Computed values

With r2SCAN+U, we obtain for YUF6 (Fm-3m) a closest Y–F contact distance of 2.18 Å and a closest U–F contact distance of 2.33 Å. With r2SCAN, we obtain for Hf2PdGa2 intermetallic (P4/mbm) a first-neighbor distance r(Ga–Ga) of 2.50 Å, a closest Pd–Ga contact distance of 2.52 Å and a closest Hf–Ga contact distance of 2.73 Å. With r2SCAN, we obtain for ZrNi3Ga2 (P63/mmc) a closest Ni–Ga contact distance of 2.41 Å and a closest Zr–Ni contact distance of 2.69 Å. With r2SCAN, we obtain for platinum chromium protactinium oxide (PtCrPaO6) (P-31c) a closest Cr–O contact distance of 2.01 Å, a closest Pt–O contact distance of 2.04 Å and a closest Pa–O contact distance of 2.17 Å. With r2SCAN+rVV10, we obtain for rubidium lithium rhodium bromide (Rb2LiRhBr6) (P-3m1) a closest Rh–Br contact distance of 2.50 Å, a closest Li–Br contact distance of 2.66 Å and a closest Rb–Br contact distance of 3.61 Å. Calculations on C18H17BrOTi (P-1) with r2SCAN+rVV10 yield a closest H–C contact distance of 1.08 Å, a closest C–O contact distance of 1.24 Å, a first-neighbor distance r(C–C) of 1.38 Å, a closest Ti–C contact distance of 2.05 Å and a closest H–Br contact distance of 2.64 Å. With r2SCAN, we obtain for lanthanum ruthenium palladium arsenide (La2RuPd3As4) (P-4m2) a closest Pd–As contact distance of 2.49 Å, a closest Ru–As contact distance of 2.55 Å and a closest La–As contact distance of 3.32 Å. Calculations on C10H22CoN4O16P4 (P-1) with r2SCAN+U+rVV10 yield a closest H–O contact distance of 0.97 Å, a closest N–H contact distance of 1.04 Å, a closest H–C contact distance of 1.07 Å, a closest N–C contact distance of 1.33 Å, a closest C–O contact distance of 1.43 Å and a closest P–O contact distance of 1.50 Å. With r2SCAN, we obtain for Y2Sc6O (I4/mmm) a closest Sc–O contact distance of 2.23 Å and a closest Y–Sc contact distance of 3.29 Å. With r2SCAN, we obtain for Pd2AuBi intermetallic (P4/mmm) a closest Pd–Au contact distance of 2.88 Å and a closest Pd–Bi contact distance of 2.88 Å. Calculations on ScRhPtCu (F-43m) with r2SCAN yield a closest Rh–Cu contact distance of 2.68 Å and a closest Sc–Pt contact distance of 2.68 Å. With r2SCAN+rVV10, we obtain for Rb2PbIBr6 (P-1) a closest I–Br contact distance of 2.71 Å, a closest Pb–Br contact distance of 2.79 Å and a closest Rb–Br contact distance of 3.51 Å. Calculations on calcium zirconium arsenide (CaZrAs) (I4/mmm) with r2SCAN yield a closest Zr–As contact distance of 2.93 Å and a closest Ca–As contact distance of 3.04 Å. Calculations on NaZnFe2P3O12 (P212121) with r2SCAN+U yield a closest P–O contact distance of 1.51 Å, a closest Fe–O contact distance of 1.86 Å, a closest Zn–O contact distance of 1.92 Å and a closest Na–O contact distance of 2.37 Å. Calculations on LaSeO4Cl (C2/m) with r2SCAN yield a closest Se–O contact distance of 1.62 Å, a closest La–O contact distance of 2.44 Å and a closest La–Cl contact distance of 2.81 Å. Calculations on cadmium protactinium chloride (CdPaCl6) (R-3) with r2SCAN+rVV10 yield a closest Cd–Cl contact distance of 2.63 Å and a closest Pa–Cl contact distance of 2.65 Å.